Calculated properties

According to DFT-PBEsol, Ca3PdZn8 intermetallic (C2/m, No. 12) (remark: doubtful: it relaxed to a cell whose proportions differ from the given one's by over 8%; without LO-TO splitting) has a highest Γ-point phonon frequency of 224 cm^-1.
At the PET-OMat-S+D3(BJ) (machine-learned potential) level, CsAlH2 (cesium aluminum hydride) (Cmcm, No. 63) (remark: without LO-TO splitting) shows a highest Γ-point phonon frequency of 1594 cm^-1.
At the DFT-PBEsol level, SrCaAg (C2/m) (remark: without LO-TO splitting) shows a highest Γ-point phonon frequency of 171 cm^-1.
At the DFT-PBEsol level, Sc5Pt4Zn intermetallic (P4/mmm, No. 123) (remark: without LO-TO splitting) shows a highest Γ-point phonon frequency of 321 cm^-1.